First-principles data

When wurtzite-stannite Cu2HgGeS4 in Pmn21 is calculated with r2SCAN+rVV10, the rigidity modulus is 29 GPa and the Young modulus is 77 GPa. We ran r2SCAN meta-GGA on CdCu4S8Si2Zn in P-42m, #111 and found that its rigidity modulus is 34 GPa and its Young modulus is 91 GPa.